First-principles data

1. LiMnGeO4 (space group Imma, orthorhombic): r²SCAN+U nearest neighbours (Ge–O) 1.90 Å, nearest neighbours (Mn–O) 1.94 Å, nearest neighbours (Li–O) 1.98 Å
2. TlAuSe (space group Imma, orthorhombic): r²SCAN+rVV10 nearest neighbours (Au–Se) 2.45 Å, nearest neighbours (Tl–Au) 3.11 Å